Calculated properties

crystal, case, theory, remark, result
hydroxylated α-cristobalite SiO2(101) with 4.9 single silanols per nm², "reaction O-SiHCl2* + O3 → O-SiCl2(OOOH)* (oxidant's insertion; following O-H* + SiHCl3 → O-SiHCl2* + HCl; the grafted Si is bonded to one O of the surface), 1.63 nm² cell", rev-vdW-DF2//r2SCAN+rVV10, not checked against measurements, "E_ads before reaction (negative = bound) -0.22 eV; energy of the product relative to the separated reactants -3.19 eV; reaction energy at the most stable site found, from separated reactants to product -3.46 eV"
H-covered Si(110) with one adatom bound to each topmost Si, "etch step (*Si)(*SiH)2Si(OH) + HF(g) → (*SiH)2SiF(OH) + *SiH (HF breaking the Si-Si back bond), 1.25 nm² cell", RPBE//r2SCAN+rVV10, not checked against measurements, adsorption energy E_ads before reaction (negative = exothermic) -0.23 eV; E(product) − E(separated reactants) -0.65 eV